DFT results

Formula, Space group, Functional, Shear modulus [GPa], Young's modulus of elasticity [GPa]
NaCuTe, "P6_3/mmc, no. 194", r2SCAN+rVV10, 22, 55